MACE-MPA-0 (machine-learned potential) gives the (001) facet of B20 nickel monosilicide (t$_{film}$ = 4.5 Å) an E$_{surf}$ of 1.18 J/m^2.
HSE06 gives the (111) facet of RuMg$_2$H$_6$ in Fm$\bar{3}$m (t$_{film}$ = 7.6 Å) an E$_{surf}$ of 0.49 J/m^2.
r²SCAN predicts that the (110) facet of Cu$_2$Pt$_3$Mo in P4/mmm (t$_{film}$ = 11.7 Å) has an E$_{surf}$ of 2.30 J/m^2.
GGA-PBEsol gives the (111) facet of Cu$_2$P in Fm$\bar{3}$m (t$_{film}$ = 6.2 Å) an E$_{surf}$ of 0.93 J/m^2.